Computed values

crystal; symmetry; system; method; remark; result
SnO2 in the amorphous state; -; reaction Sn-O + H2O → Sn-OH + H-O of one molecule with one Sn-O bond, one bond chosen for a low-lying TS, d(Sn–O) = 2.05 Å, ∠Sn–O–Sn = 106° and 126° from this bond, 5 O on the attacked Sn, 3 Sn on the leaving O; r2SCAN+rVV10; "not checked against measurements; a learned potential made the glass; other bonds change too; the search is unsure in glasses with a metal"; pre-reactive complex energy relative to the separated reactants (free molecule and empty glass) -0.81 eV
single Ca atom on freestanding pristine monolayer 1H-MoSe2; -; -; RPBE on r2SCAN+rVV10 geometries; "not checked against measurements; assumes that the spin changes freely"; energy barrier for passing through the monolayer from the landing site 4.03 eV
amorphous In-Ga-Zn oxide (In:Ga:Zn = 5:1:3); -; "Zn atom (bonded to 4 O; 3.46 Å from the defect) at interstitial H (charge -1; as a hydroxyl; nearest metals Zn at 2.6 Å, Zn at 2.6 Å, In at 2.6 Å, In at 2.6 Å and Ga at 2.7 Å)"; LAK on r2SCAN geometries; "such values missed their lab check; a learned potential made the glass; metals trap two of the electrons, and in HSE06 such forms are almost never as stable as charge +1; includes a lasting rearrangement of the glass"; ⁶⁷Zn NMR quadrupolar coupling parameter C_Q -12.5 MHz
bare Cu(100); -; "C atom (in C5MoO5; bonded to O and Mo) of reacted Mo(CO)6 (split into C5MoO5 (on Cu) and CO (on Cu)), coverage 0.99 per nm²"; RPBE ΔSCF on r2SCAN+rVV10 geometries; "its lab check passed, but had no case like this; other products may be lower; a charge-transfer final state, so the main line may lie higher"; C 1s core-level binding energy (CLBE, Fermi-level reference, aligned to one measured peak) 285.99 eV
Ga3AlP4; P-43m; Ga-site As (As_Ga), chemically ordered alloy; hybrid DFT (HSE06); -; "nearest-neighbor As-P distance (charge state +2) 2.34 angstrom; As displacement from the ideal lattice site, charge state +2 0.01 angstrom; nearest-neighbor As-P distance (charge state 0) 2.49 angstrom; As displacement from the ideal lattice site, charge state 0 0.01 angstrom"
h-boron nitride; -; N-site O (O_N), total magnetization (μB): 0 for q = +1, 1 for q = 0; HISS; "from an extrapolated curve; such values missed their lab check"; "reorganisation energy λ for q = 0, starting at the q = +1 equilibrium geometry 1.28 eV; mean number of phonons emitted (Huang–Rhys factor) on relaxing in charge state 0 from the charge +1 geometry 23"
amorphous indium gallium zinc oxide with an atomic ratio of In:Ga:Zn = 2:3:1; -; "Ga atom (bonded to 4 O; 3.84 Å from the defect) at an O vacancy with one H 3.4 Å away (charge -1; as H on metal; the missing O was bonded to 2 In, 1 Ga and 1 Zn; the metals nearest to the vacant site are In at 1.5 Å, In at 1.8 Å, In at 2.6 Å, In at 2.8 Å and Ga at 3.4 Å)"; DFT (r2SCAN); "such values missed their lab check; a learned potential made the glass; metals trap two of the electrons, and in HSE06 such forms are almost never as stable as charge +1"; "quadrupole interaction constant C_Q of the ⁷¹Ga nucleus 19.2 MHz; quadrupolar asymmetry parameter ηQ 0.40"
silver at the (11-23)[1-100] symmetric tilt grain boundary in hcp ruthenium; -; solute on the Ru site 2.0 Å away from the interface plane, boundary area of 0.83 nm² per solute atom; DFT (r2SCAN); this method missed its lab check; energy change on moving the solute from a substitutional site in bulk Ru to the segregation site -0.37 eV